First-principles data

compound & symmetry & functional & Abbe number on HSE06's bands & electronic permittivity by independent particles on HSE06's bands & absorption coefficient at 193 nm on HSE06's bands [per μm] \\
\hline
MgAg2F8 & P4/mcc & HSE06 with independent particles & 14.2 & 3.02 & 76.46 \\